When rhombohedral Hf3MoC4 in R-3m (+1.5% biaxial strain parallel to (0001)) is calculated with PBEsol, the strain component in the direction normal to (0001) is -0.956 %.
When trigonal GaAlN2 in P3m1 (+4.5% biaxial strain parallel to (0001)) is calculated with PBE, the harmonic average of the effective mass of holes over crystal directions is 0.539 mₑ.
When trigonal SiGe in P3m1 (+1.5% biaxial strain parallel to (0001)) is calculated with PBE, the computed smallest valence-to-conduction band gap at the same k-point is 0.685 eV.
When trigonal Ge2SeTe in P3m1 (uniaxially strained by +0.75% along [11-20]) is calculated with PBEsol (remark: doubtful: the gap is so narrow that the bands may be inverted), the harmonic average of the effective mass of holes over crystal directions is 0.099 mₑ.
When monoclinic CoNiGeSi in P21 (-1% biaxial strain parallel to (100)) is calculated with MS2, the density of states at the Fermi energy is 0.459 states/eV per atom.
When orthorhombic Cs2Pb2Br3I3 in Pmm2 is calculated with PET-MAD-S 1.6 (machine-learned potential), the mean atomic volume is 47 A^3/atom.
We ran PBE on orthorhombic CdZnTe2 in Pmm2 (+1% biaxial strain parallel to (001)) and found that its longest Te bond length in the first coordination shell is 2.854 Å and its strain component in the direction normal to (001) is -1.184 %.
When a sheet of VSe2 is calculated with r2SCAN (remark: doubtful), the net spin moment is 0.3 μ_B/atom.